Simulation summary

| crystal | symmetry | system | functional | remark | result |
|---|---|---|---|---|---|
| h-yttrium indium oxide | - | - | DFT-LDA | doubtful: it includes the strain energy of another functional's geometry | formation energy per atom -2.96 eV atom⁻¹ |
| rhombohedral Ga2SeS | R3m, rhombohedral | two-dimensional crystal, 2 layers | r2SCAN+D3(BJ) | - | average nearest-neighbor distance 2.393 Å; thickness d from the bottommost to the topmost atom 12.61 Å; mean interlayer d-spacing 7.946 Å |
| rhombohedral CuBiIn4Se8 | R3m, rhombohedral | v_In[0] defect (4-fold site), 28-atom cell, from the pure elements | SevenNet-l3i5+D3(BJ) (machine-learned potential) | - | formation energy 2.08 eV |
| Nb2AlC MAX phase | - | Mg_Al defect, 12.5% Mg | DFT (r2SCAN) | - | a-axis lattice constant 3.106 Å; unit cell dimension c 14.06 Å; average distance from the dopant site to its 12 nearest neighbors 3.018 Å; relative change in volume per atom 0.998 % |
| cubic LaYPdCu (110) surface | F-43m, cubic | 7.5 Å film | hybrid DFT (HSE06) | - | work function Φ 2.95 eV |
| rhombohedral Ta6Al7 | R-3m, rhombohedral | - | DFT (PBEsol) | - | bulk modulus K 168 GPa |
| rhombohedral Mo3Te4 | R-3, rhombohedral | Au_Mo defect, 1 in 12 | hybrid DFT (HSE06) | - | energy of substitution 1.18 eV |
| tetragonal Ta4NiAl | P4/mcc, tetragonal | - | DFT (PBEsol) | - | N(E) within ~0.4 eV of EF 0.760 states/eV per atom |
| orthorhombic LaPt2Ge (100) surface | Cmcm, orthorhombic | 10.2 Å film | DFT (r2SCAN) | - | surface energy γ 1.16 J/m² |
| perovskite SrHfS3 | Pnma | (100) surface, 7.0 Å film | HISS+SOC | - | electron affinity 3.62 eV |
| Ti2AlN | P63/mmc | Pb substituting for Ti, 2.78% Pb | DFT (PBEsol) | - | N(E) within ~0.4 eV of EF 0.436 states/eV per atom |
| triclinic WSTe | P1, triclinic | Sb_Te defect (site 1 of 4), 1 in 8 | mBEEF | doubtful: it includes the strain energy of another functional's geometry | energy of substitution 1.23 eV |